{"formula": "Ga2SeS", "case": "neutral Ga vacancy (next to 1 Ga, 2 S and 1 Se) in a sheet, 32-atom cell", "xc": "HSE06", "calculated maximum gap around the Fermi energy [eV]": 2.359, "net spin magnetisation per cell [μ_B]": 1, "maximum atom-resolved spin moment [μ_B]": 0.159}
{"formula": "Zn2Pt7Ca3", "sg": "#12", "case": "neutral zinc monovacancy (VZn), 36-atom cell, from the pure elements", "xc": "PET-OMAD-S (machine-learned potential)", "formation energy [eV]": 1.67}
{"formula": "SnAu2Ba2", "sg": "#71", "case": "(010) facet, 6.4 Å film", "xc": "GGA-PBEsol", "ionization energy [eV]": 2.99}
{"formula": "ZnCd4Se4S", "sg": "#1", "xc": "HSE06", "formation energy from the elements [eV/atom]": -0.77}
{"formula": "Ag4CdGe2S7", "sg": "Cc", "case": "Ni substituting for Ag (site 4 of 4), 1 in 8", "xc": "PBEsol+DMFT", "long-time d-shell moment in the paramagnet (maximum over sites) [μ_B]": 0.925, "largest instantaneous d-electron local moment [μ_B]": 1.037}
{"formula": "Sn3ZrS7Te", "sg": "#156", "case": "neutral tin monovacancy (VSn) (site 1 of 3), 36-atom cell", "xc": "r2SCAN-L", "density of states N(E) averaged over approximately E_F ± 0.4 eV [states/eV per atom]": 0.071}
{"formula": "SrAgSi", "sg": "P63/mmc", "case": "Ba substituting for Sr, 1 in 8", "xc": "optB88-vdW", "remark": "doubtful: it includes the strain energy of another functional's geometry", "substitutional energy [eV]": 0.11}
{"formula": "Ga10NiCoSc2", "sg": "#123", "case": "neutral carbon interstitial defect (C_i), 28-atom cell", "xc": "HSE06", "density of states N(E) averaged over approximately E_F ± 0.4 eV [states/eV per atom]": 0.262}
{"formula": "K2Ag2GeS4", "sg": "Fddd", "case": "(001) surface, 15.5 Å film", "xc": "HSE12s", "calculated E_g (direct) [eV]": 3.176}
{"formula": "LaCo", "sg": "R-3m", "xc": "GGA-PBEsol", "density of states N(E) averaged over approximately E_F ± 0.4 eV [states/eV per atom]": 1.512}
{"formula": "Rb2AgPS4", "sg": "P-1", "case": "neutral Rb vacancy (7-fold site), 32-atom cell, from the pure elements", "xc": "GGA-PBEsol", "formation energy [eV]": 3.22}
{"formula": "Sc6Al2CN", "sg": "Fm-3m", "case": "neutral Sc-on-Al antisite, 40-atom cell, from the pure elements", "xc": "HSE06", "remark": "doubtful: it includes the strain energy of another functional's geometry", "formation energy [eV]": 3.37}